Computed values

Crystal; System; Theory; K–Te nearest-neighbour bond length for charge +1 [Å]; K displacement from the ideal lattice site, charge state +1 [Å]; K–Te nearest-neighbour bond length for charge 0 [Å]; K displacement from the ideal lattice site, charge state 0 [Å]
zinc telluride; Zn-site K; r²SCAN+rVV10; 3.23; 1.41; 2.99; 1.26